Calculated properties

The (100) surface plane of AlCuSe2 [P4_2/m, No. 84] (top layer a half-occupied layer of Cu, then Se) was studied in r2SCAN+rVV10, where its surface energy σ equals 0.32 J/m2.

The (10-11) surface plane of shandite Sn2Ni3S2 (top layer a half-occupied layer of NiSn, then S) was studied in DFT-r2SCAN, where its surface energy σ equals 0.80 J/m2.

Within DFT-r2SCAN, the (101) surface plane of NbHf4C4 [I4/m, No. 87] (top layer Hf, then C, Hf and C) is found to have a surface energy σ of 2.60 J/m2.

Within DFT-r2SCAN, the (001) surface plane of BiNbTi2 [P4/mmm, No. 123] (top layer a half-occupied layer of Bi, then Ti) is found to have a surface energy σ of 1.01 J/m2.

Within DFT-r2SCAN, the (112) surface plane of Re3MgLa5O16 [P-1, No. 2] (top layer 2 O, then O) is found to have a surface energy σ of 1.02 J/m2.

The (100) surface of LaRhS3 [Pnma] (ending in half a plane of S over La) was studied in DFT-r2SCAN, where its surface energy σ equals 0.97 J/m2.

The (0001) surface plane of Au2Nb [P6/mmm, No. 191] (top layer a half-occupied layer of Nb, then 2 Au) was studied in DFT-r2SCAN, where its surface energy σ equals 1.63 J/m2.

The (001) surface plane of YSeO3F [P2_1/m, No. 11] (top layer O, then Se) was studied in DFT-r2SCAN, where its surface energy σ equals 0.68 J/m2.